First-principles data

When an O atom (bonded to 2 Ga and 1 Zn; 2.41 Å from the defect) at interstitial H (charge +1; as a hydroxyl; nearest metals Ga at 2.6 Å, Zn at 2.7 Å, In at 2.7 Å, In at 3.0 Å and In at 3.0 Å) in a-InGaZnO4 (cooling rate 270 K/ps) is calculated with HSE06 on r2SCAN geometries (remark: such values missed their lab check; a learned potential made the glass; includes a lasting rearrangement of the glass), the quadrupole coupling C_Q of ¹⁷O is 5.18 MHz. When an O atom (bonded to 1 In, 2 Ga and 1 Zn; to 1 In and 2 Ga without the defect; 2.07 Å from the defect) at interstitial H (charge -1; as a hydroxyl; nearest metals Zn at 2.3 Å, In at 2.5 Å, Zn at 2.5 Å, In at 2.6 Å and Ga at 2.7 Å) in amorphous In-Ga-Zn oxide (In:Ga:Zn = 2:1:2) is calculated with HSE06 on r2SCAN geometries (remark: such values missed their lab check; a learned potential made the glass; it may ionize in a larger cell; metals trap two of the electrons, and in HSE06 such forms are almost never as stable as charge +1; includes a lasting rearrangement of the glass), the quadrupole coupling C_Q of ¹⁷O is 4.21 MHz. When an O atom (bonded to 2 In and 1 Ga at 1.82 to 2.17 Å) in amorphous mixed oxide of indium, gallium and zinc in the atomic proportions 2:1:3 (melt-quench model no. 2, without defects) is calculated with HSE06 on r2SCAN geometries (remark: such values missed their lab check; a learned potential made the glass), the quadrupole coupling C_Q of ¹⁷O is 4.94 MHz. We ran HSE06 on r2SCAN geometries on an O atom (bonded to 4 In; to 3 In without the defect; 3.02 Å from the defect) at an O vacancy holding one H (charge -1; as H on metal; the missing O was bonded to 3 In and 1 Ga; nearest metals Ga at 1.7 Å, In at 1.8 Å, In at 2.5 Å, Ga at 3.6 Å and Ga at 3.7 Å) in a-InGaO (In:Ga = 1:1) (remark: such values missed their lab check; a learned potential made the glass; metals trap two of the electrons, and in HSE06 such forms are almost never as stable as charge +1) and found that its quadrupole coupling C_Q of ¹⁷O is -3.46 MHz. When an O atom (bonded to 1 In, 2 Ga and 1 Zn; to 1 In, 1 Ga and 2 Zn without the defect; 3.84 Å from the defect) at interstitial H (charge -1; as H on metal; nearest metals Ga at 1.6 Å, Ga at 2.4 Å, Zn at 2.4 Å, Ga at 2.8 Å and Zn at 2.9 Å) in amorphous In-Ga-Zn oxide (In:Ga:Zn = 1:3:2) is calculated with LAK on r2SCAN geometries (remark: such values missed their lab check; a learned potential made the glass; usually not the lowest form at this charge; includes a lasting rearrangement of the glass), the quadrupole coupling C_Q of ¹⁷O is -1.56 MHz. When an O atom (of a hydroxyl; neighbours Ga at 1.89 Å (which has 4 O), Zn at 1.99 Å (4 O), Zn at 2.12 Å (5 O); H at 0.981 Å; 0.98 Å from the defect) at interstitial H (charge -1; as a hydroxyl; nearest metals Ga at 2.3 Å, Zn at 2.4 Å, Zn at 2.5 Å, Zn at 2.6 Å and Zn at 2.6 Å) in amorphous In-Ga-Zn oxide (In:Ga:Zn = 1:3:6) is calculated with LAK on r2SCAN geometries (remark: such values missed their lab check; a learned potential made the glass; metals trap two of the electrons, and in HSE06 such forms are almost never as stable as charge +1; includes a lasting rearrangement of the glass; the sign means little, as η is near 1), the quadrupole coupling C_Q of ¹⁷O is -5.29 MHz and the field-gradient asymmetry η is 0.96. When an O atom (bonded to 3 In and 1 Zn; 3.03 Å from the defect) at an O vacancy (charge 0; the missing O was bonded to 1 Ga and 2 Zn; nearest metals Ga at 1.5 Å, Zn at 1.6 Å, Zn at 1.7 Å, Zn at 3.2 Å and Ga at 3.3 Å) in amorphous mixed oxide of indium, gallium and zinc in the atomic proportions 1:1:2 is calculated with LAK on r2SCAN geometries (remark: such values missed their lab check; a learned potential made the glass; the sign means little, as η is near 1), the quadrupole coupling C_Q of ¹⁷O is -3.05 MHz. When an O atom (bonded to 2 In and 1 Ga; 3.70 Å from the defect) at interstitial H (charge -1; as a hydroxyl; nearest metals In at 2.7 Å, In at 2.7 Å, In at 2.9 Å, In at 3.0 Å and Ga at 3.0 Å) in amorphous In-Ga-Zn oxide (In:Ga:Zn = 3:1:1) is calculated with LAK on r2SCAN geometries (remark: such values missed their lab check; a learned potential made the glass; metals trap two of the electrons, and in HSE06 such forms are almost never as stable as charge +1), the quadrupole coupling C_Q of ¹⁷O is 5.07 MHz. We ran HSE06 on r2SCAN geometries on an O atom (bonded to 1 In, 2 Ga and 1 Zn at 1.89 to 2.21 Å) in amorphous mixed oxide of indium, gallium and zinc in the atomic proportions 2:2:1 (melt-quench model no. 5, without defects) (remark: such values missed their lab check; a learned potential made the glass; the sign means little, as η is near 1) and found that its quadrupole coupling C_Q of ¹⁷O is -1.41 MHz. When an O atom (bonded to 1 In, 1 Ga and 1 Zn; 2.91 Å from the defect) at interstitial H (charge +1; as a hydroxyl; nearest metals Ga at 2.4 Å, In at 2.6 Å, In at 2.6 Å, Zn at 2.7 Å and In at 2.8 Å) in amorphous In-Ga-Zn oxide (In:Ga:Zn = 3:1:2) is calculated with DFT-r2SCAN (remark: such values missed their lab check; a learned potential made the glass), the quadrupole coupling C_Q of ¹⁷O is -3.12 MHz and the field-gradient asymmetry η is 0.75. When an O atom (bonded to 2 In and 2 Zn; 3.88 Å from the defect) at interstitial H (charge -1; as a hydroxyl; nearest metals Zn at 2.4 Å, Zn at 2.4 Å, In at 2.7 Å, In at 2.7 Å and Ga at 2.7 Å) in amorphous mixed oxide of indium, gallium and zinc in the atomic proportions 5:1:3 is calculated with HSE06 on r2SCAN geometries (remark: such values missed their lab check; a learned potential made the glass; it may ionize in a larger cell; metals trap two of the electrons, and in HSE06 such forms are almost never as stable as charge +1), the quadrupole coupling C_Q of ¹⁷O is -2.33 MHz. We ran HSE06 on r2SCAN geometries on an O atom (bonded to 1 In, 1 Ga and 1 Zn at 1.84 to 2.09 Å) in amorphous In-Ga-Zn oxide (In:Ga:Zn = 4:2:3) (defect-free, quenched sample 1) (remark: such values missed their lab check; a learned potential made the glass) and found that its quadrupole coupling C_Q of ¹⁷O is 4.46 MHz. When an O atom (bonded to 2 Ga and 1 Zn at 1.85 to 1.99 Å) in amorphous Ga-Zn oxide (Ga:Zn = 2:1) (defect-free, quenched sample 1) is calculated with r2SCAN with semicore states (remark: such values missed their lab check; a learned potential made the glass), the quadrupole coupling C_Q of ¹⁷O is 4.45 MHz. We ran DFT-r2SCAN on an O atom (bonded to 1 In and 3 Zn; 3.59 Å from the defect) at an O vacancy holding one H (charge -1; as H on metal; the missing O was bonded to 4 Zn; nearest metals Zn at 1.8 Å, Zn at 1.9 Å, Zn at 2.1 Å, Zn at 2.7 Å and Zn at 3.1 Å) in a-InZnO (In:Zn = 1:5) (remark: such values missed their lab check; a learned potential made the glass; it may ionize in a larger cell; metals trap two of the electrons, and in HSE06 such forms are almost never as stable as charge +1) and found that its quadrupole coupling C_Q of ¹⁷O is -2.95 MHz and its field-gradient asymmetry η is 0.54. When an O atom (bonded to 3 Ga; 3.26 Å from the defect) at interstitial H (charge +1; as a hydroxyl; nearest metals Ga at 2.4 Å, Ga at 2.4 Å, Ga at 2.7 Å, Ga at 2.7 Å and Ga at 2.7 Å) in amorphous-phase Ga2O3 is calculated with HSE06 on r2SCAN geometries (remark: such values missed their lab check; a learned potential made the glass), the quadrupole coupling C_Q of ¹⁷O is 6.43 MHz. We ran LAK on r2SCAN geometries on an O atom (bonded to 4 In; 2.71 Å from the defect) at an O vacancy holding one H (charge +1; as H on metal; the missing O was bonded to 4 In; nearest metals In at 2.1 Å, In at 2.2 Å, In at 2.6 Å, In at 3.0 Å and In at 3.5 Å) in a-InZnO (In:Zn = 2:1) (remark: such values missed their lab check; a learned potential made the glass) and found that its quadrupole coupling C_Q of ¹⁷O is -2.04 MHz. We ran LAK on r2SCAN geometries on an O atom (bonded to 3 In and 1 Zn; 2.97 Å from the defect) at an O vacancy holding one H (charge +1; as H on metal; the missing O was bonded to 4 In; nearest metals In at 1.9 Å, In at 2.2 Å, In at 2.5 Å, Zn at 2.9 Å and In at 2.9 Å) in a-InZnO (In:Zn = 1:2) (remark: such values missed their lab check; a learned potential made the glass) and found that its quadrupole coupling C_Q of ¹⁷O is 2.45 MHz. We ran DFT-r2SCAN on an O atom (bonded to 2 Ga and 1 Zn; 3.23 Å from the defect) at an O vacancy holding one H (charge -1; as H on metal; the missing O was bonded to 3 Ga; nearest metals Ga at 1.5 Å, Ga at 1.7 Å, Ga at 1.9 Å, Ga at 3.3 Å and Ga at 3.5 Å) in a-GaZnO (Ga:Zn = 5:1) (remark: such values missed their lab check; a learned potential made the glass; metals trap two of the electrons, and in HSE06 such forms are almost never as stable as charge +1) and found that its quadrupole coupling C_Q of ¹⁷O is 3.40 MHz and its field-gradient asymmetry η is 0.60. We ran LAK on r2SCAN geometries on an O atom (bonded to 1 Ga and 2 Zn; 3.11 Å from the defect) at an O vacancy holding one H (charge -1; as H on metal; the missing O was bonded to 2 Ga and 2 Zn; nearest metals Ga at 1.3 Å, Zn at 1.8 Å, Zn at 2.1 Å, Zn at 3.2 Å and Zn at 3.4 Å) in a-GaZnO (Ga:Zn = 1:1) (remark: such values missed their lab check; a learned potential made the glass; metals trap two of the electrons, and in HSE06 such forms are almost never as stable as charge +1) and found that its quadrupole coupling C_Q of ¹⁷O is 4.41 MHz. We ran LAK on r2SCAN geometries on an O atom (bonded to 2 In and 2 Zn; 3.33 Å from the defect) at interstitial H (charge -1; as a hydroxyl; nearest metals Zn at 2.0 Å, In at 2.4 Å, In at 2.7 Å, In at 2.7 Å and In at 3.0 Å) in a-InZnO (In:Zn = 1:1) (remark: such values missed their lab check; a learned potential made the glass; metals trap two of the electrons, and in HSE06 such forms are almost never as stable as charge +1) and found that its quadrupole coupling C_Q of ¹⁷O is -1.48 MHz.